DFT results

Q: What does PBEsol on HSE06 geometries give for antisite Zn on the Ga sublattice adjacent to antisite Ga on the Zn sublattice (Zn_{Ga}–Ga_{Zn}) in GaInO4Zn [P2/m] (Ga and Zn ordered in rows, charge +1, spin 1/2, about C1 symmetry, nucleus: Zn with 4 O at 1.95 to 2.04 Å, 2.04 Å from the atom with the most spin)?
A: The ⁶⁷Zn quadrupolar coupling constant C_Q is 10.7 MHz and the atomic spin population (Voronoi partitioning) is 0.013 electrons.

Q: What does DD-PBE0 on HSE06 geometries give for Li on Zn's site next to a vacancy of Zn in wurtzite ZnO [P63mc] (charge -2, spin 1/2, about C1 symmetry, nucleus: Zn with 4 O at 1.93 to 1.98 Å, 1.97 Å from the atom with the most spin)?
A: The ⁶⁷Zn quadrupolar coupling constant C_Q is 9.75 MHz and the atomic spin population (Voronoi partitioning) is 0.008 electrons.